r2SCAN+rVV10 predicts that BaAg2SiTe2S2 (C2) has an electron DOS mass mde of 0.47 mₑ, an effective density of states at the conduction band edge at 300 K of 8.1e+18 cm⁻³, a ΔE to next CB of 1.35 eV, a hole effective mass of 0.39 mₑ, a hole density-of-states effective mass of 0.38 mₑ and an effective density of states in the valence band at 300 K of 5.8e+18 cm⁻³. r²SCAN gives Zr2CrPd9 (P4/mmm) a density of electronic states at εF of 0.38 per eV per atom. r²SCAN predicts that Au4In (C2/m) has a worst-axis ρ0λ of 9.75 ×10⁻¹⁶ Ω m². r2SCAN+U gives Ni2PdF8 (C2/m) an E(VB) − E(VB−1) in the spin channel of the valence-band maximum of 0.01 eV. r²SCAN gives ordered LaAu2In0.5Al1.5 (P-4m2) a per-atom electron population of the occupied La(5d) states of 2.1, an occupied La 5d band centre relative to EF of -2.28 eV, a per-atom electron population of the occupied La(4f) states of 0.1, an occupied La 4f band centre relative to EF of -1.92 eV, a per-atom electron population of the occupied Au(5d) states of 9.5 and an occupied Au 5d band centre relative to EF of -5.24 eV. r²SCAN predicts that TiMnSn (P63/mmc) has a density of electronic states at εF of 0.60 per eV per atom. r²SCAN gives MnAuSb2 (Pm) a density of states at the Fermi level with spin-orbit coupling of 0.42 per eV per atom. HSE predicts that Mn(O2)2 (P2/m) has a computed band gap in one spin channel of 3.34 eV. HSE predicts that ordered Mg0.5Cd0.5Po (R3m) has a computed minimum direct energy gap of 0.88 eV, a computed band gap with SOC of 0.05 eV and a computed Eg^dir (with SOC) of 0.05 eV. r²SCAN predicts that ZrNb2Ga2 (P4/mbm) has a bulk modulus B0 of 155 GPa. r²SCAN predicts that PbAl3(BO3)4 (R32) has a density of electronic states at εF of 0.11 per eV per atom. r²SCAN gives GaTi5S8 (C2/m) a density of electronic states at εF of 0.42 per eV per atom.